Pu₂NaF₇ in No. 166 | DFT-HSE06 | theoretical E_gap: 3.83 eV
C₂₀H₁₀F₂N₂O₂ in No. 2 | r2SCAN+rVV10 | theoretical E_gap: 2.95 eV
Co₂La₂O₇ in No. 82 | DFT-HSE06 | theoretical E_gap: 0.67 eV
CrHo₂O₆ in No. 15 | DFT-HSE06 (remark: 4f levels left out) | theoretical E_gap: 3.05 eV
C₁₆H₁₉NO in No. 2 | DFT-HSE06 | theoretical E_gap: 3.57 eV
ZrMg₆O₈ in No. 225 | GW (G0W0@r2SCAN) | theoretical E_gap: 7.48 eV
SnPdNi in No. 11 | DFT-HSE06 | theoretical E_gap: 0.00 eV
KMn₆P₇O₂₄ in No. 11 | DFT-HSE06 | theoretical E_gap: 5.37 eV
V₂P₅ in No. 62 | DFT-HSE06 | theoretical E_gap: 0.00 eV
TiIn₂FeO₆ in No. 1 | DFT-HSE06 | theoretical E_gap: 1.87 eV
Na3Tl3OsO8 in C2/m | DFT-HSE06 | theoretical E_gap: 0.97 eV
Eu₂Ge₂Se₅ in No. 14 | DFT-HSE06 | theoretical E_gap: 1.42 eV
AgPd₃Sr₂Ge₄ in No. 115 | DFT-r2SCAN | theoretical E_gap: 0.00 eV
Cu₂DyTbO₄ in No. 164 | DFT-r2SCAN (remark: 4f levels left out) | theoretical E_gap: 2.95 eV
Y(NH3)(BH4)3 in Cmc21 | DFT-HSE06 | theoretical E_gap: 5.94 eV
TaHgS₂ in No. 166 | r2SCAN+rVV10 | theoretical E_gap: 0.00 eV